compound, space group, case, theory, unrelaxed formation energy [eV]
In4Te3, Pnnm, "neutral In vacancy, site 4g at 0.11 0.43 0, In-rich", r2SCAN+rVV10, 0.53